Al2BaSe4 (space group I-4) | r2SCAN+rVV10 | formation energy from the elements: -1.45 eV per atom
(10-10)-oriented Zr2Hf2CdN3 surface (space group P6_3/mmc) | r2SCAN | workfunction: 3.29 eV
Nb10Ra5O19 (space group I4/mmm) | r2SCAN | formation energy from the elements: -2.75 eV per atom
ZnCa5O6 (space group C2/m) | r2SCAN | density ρ: 3.83 g/cm3 | signed distance to the hull of all other phases (positive above): 58 meV atom⁻¹ | cohesive energy per atom: 5.31 eV per atom
Ca3Rb2Si4Te4O24 (space group R-3) | r2SCAN+rVV10 | net magnetization: 0.00 μB/atom
TlCsBr4 (space group P2_1/c) | a fit to the RPA's screening (on r2SCAN's bands) | range-separation parameter of the model dielectric function: 1.15 Å⁻¹
Rb4CrSe4 (space group P42/nmc), (110) surface | r2SCAN+rVV10 | surface energy γ: 0.18 J/m2
Mg24Cs2Te25 (space group I-4m2) | r2SCAN+rVV10 | compression modulus: 36 GPa
Ag2Te3O8 (space group P2_1/c), v_Ag center | the study of a defect (r2SCAN, against HSE06's band edges) | defect formation energy at mid-gap under the most favorable growth conditions: 0.33 eV
Ti2Co2AlSi (space group P21/m), (10-1) surface | r2SCAN | workfunction: 4.10 eV
Ti3Ge7TcSiF32 (space group Cm) | r2SCAN+rVV10 (remark: the magnetic order is undecided) | maximum local magnetic moment: 3.57 μB | volume magnetization μ_0M: 0.09 T | FM stabilisation energy against the most favourable competing order: 0.0 meV per magnetic atom
AlCoThH2 (space group P6_3/mmc) | r2SCAN | mean atomic volume: 12.8 Å³ per atom
InGd3O6 (space group R-3) | r2SCAN | maximum local magnetic moment: 6.85 μB | volume magnetization μ_0M: 0.00 T | FM stabilisation energy against the most favourable competing order: -4 meV per magnetic atom
(113)-oriented Cu2Pr4Te3 surface (space group C2/m) | r2SCAN | workfunction: 2.93 eV
GaZr3C2 (space group P6_3/mmc) | r2SCAN | formation energy from the elements: -0.92 eV per atom
In2MgS4 (space group Pnma) | r2SCAN+rVV10 | theoretical band gap: 2.26 eV
Ga26TlAs27 (space group F-43m) | r2SCANh | net magnetization: 0.00 μB/atom
Bi2Ge2S7 (space group P1) | HSE06 | theoretical E_g^dir: 2.75 eV | theoretical fundamental gap including spin–orbit effects: 2.27 eV
(110)-oriented TaZr2Si surface (space group P4_2/n) | r2SCAN | workfunction: 3.09 eV
Na3SbO (space group C2/m) | r2SCAN+rVV10 | formation energy from the elements: -1.05 eV per atom
Sn2MnO6 (space group P4_2/mnm) | r2SCAN+U | net magnetization: 0.33 μB/atom
AuGa31As8P24 (space group R3m) | r2SCANh | net magnetization: 0.00 μB/atom
VNb10TiB24 (space group P-3m1) | r2SCAN | mean atomic volume: 9.1 Å³ per atom
La2Li2Ge3 (space group Cmcm) | r2SCAN | formation energy from the elements: -0.81 eV per atom
Ag2Cd2InV3O12 (space group Cc) | HSE06 | theoretical band gap: 3.55 eV
In2Ba4Te2S5 (space group P4/mbm) | r2SCAN+rVV10 | compression modulus: 39 GPa
Cr3MoGe4 (space group R3) | PBEsol | shear modulus: 97 GPa | Young's modulus: 245 GPa
(101)-oriented PdOsRe2Ti4 surface (space group P4/mmm) | r2SCAN | surface energy γ: 2.74 J/m2
(001)-oriented Co4FeMn3Sb2 surface (space group I4/mmm), slab: large | r2SCAN | r²SCAN adsorption energy of OH: 0.03 eV | r²SCAN adsorption energy of H2O: -0.55 eV | ΔE_ad(OH) − ΔE_ad(H2O) from DFT with r²SCAN: 0.59 eV
Sn17Ti5Au2O48 (space group C2) | r2SCANh (remark: the magnetic order is undecided) | net magnetization: 0.00 μB/atom
orthorhombic Co2P | r2SCAN | compression modulus: 205 GPa
AsS3 (space group I213) | G0W0 with spin-orbit coupling | theoretical band gap: 3.48 eV